1. hydroxylated monoclinic HfO₂(-111) surface (2.3 terminal OH/nm², 2.3 bridging OH/nm²), Si atom (in C4H11O3Si; bonded to 3 O, and to 2 O of the surface) of the adsorbed product of the step O-Si(OEt)3* + H2O → O-Si(OH)(OEt)2* + EtOH (earlier: Si(OEt)4 binds at O-H and loses OEt as EtOH), surface coverage 0.76 nm⁻²: r2SCAN ΔSCF on r2SCAN+rVV10 geometries (remark: not checked against measurements; the product may have lower forms) core-level Si 2p3/2 binding-energy shift (relative to Si bonded to 4 O in gaseous Si(OEt)4) -0.25 eV, initial-state part of the Si 2p3/2 shift (relative to Si bonded to 4 O in gaseous Si(OEt)4) 1.03 eV, final-state (screening) part of the Si 2p3/2 shift (relative to Si bonded to 4 O in gaseous Si(OEt)4) -1.28 eV